Computed values

Q: What does r2SCAN meta-GGA give for NdCuOTe [P4/nmm]?
A: The Te 5s orbital occupancy per atom is 1.7, the tellurium 5s band centre (filled states only, valence band top at zero) is -11.85 eV, the Te 5p orbital occupancy per atom is 4.8 and the tellurium 5p band centre (filled states only, valence band top at zero) is -3.38 eV.